| Formula | Symmetry | System | Theory | Result |
|---|---|---|---|---|
| AuGaSnSe$_{4}$ | I$\bar{4}$ | - | LAK | theoretical min. direct gap 1.098 eV |
| Cl | P21/c | - | DD-r²SCANH | theoretical min. direct gap 4.282 eV |
| MgSiSe$_{3}$ | C2/c | - | TASK | theoretical min. direct gap 2.908 eV |
| SrTeO3 | P21/c | - | HSE06 | theoretical min. direct gap 5.116 eV |
| C$_{16}$H$_{11}$N$_{3}$ | P$\bar{1}$ | P = 3 GPa | PBE0 | theoretical min. direct gap 3.013 eV |
| C$_{2}$H$_{4}$O$_{2}$SSe | Pc | P = 6 GPa | r²SCAN+rVV10+SOC | theoretical min. direct gap 3.234 eV |
| AuGa$_{2}$PSe$_{2}$ | I$\bar{4}$m2 | - | HSE06 | theoretical min. direct gap 0.620 eV; median energy of optical excitations 4.796 eV |
| Sb$_{2}$Se$_{2}$Te | R3m | strained +2.25% in shear between [11$\bar{2}$0] and [1$\bar{1}$00] | B1WC | theoretical min. direct gap 0.844 eV |